Computed values

Crystal  System  Functional  Remark  N 1s binding energy shift with respect to the corresponding site in the pristine bulk [eV]  N 1s XPS chemical shift vs. the mean of all nitrogen sites in the defect-free crystal [eV]
beta-Si3N4  carbon substituting for nitrogen, charge -1, on the N site with 3 Si at 1.73 to 1.74 Å, atom: N with 3 Si at 1.71 to 1.75 Å, 2.8 Å from the defect  PBEsol ΔSCF on r2SCAN geometries  such values missed their lab check  -0.75  -1.04